Compound & Symmetry & System & Method & LDA decomposition energy (compound minus competing-phase mixture) [meV atom⁻¹] \\
\hline
Al1 Ba1 Ga3 N6 Th1 & P1, No. 1 & compare: mixture & LDA against the same mixture relaxed again & 98 \\